Calculated properties

Q: What does HSE06 give for carbon in an interstitial position in Ga7AlAs8 (F-43m) (alloy with ordered site occupancies)?
A: The shortest C–As bond length, q = +1 is 1.79 Å, the shortest C–As bond length, q = 0 is 1.84 Å and the shortest C–As bond length, q = -1 is 1.90 Å.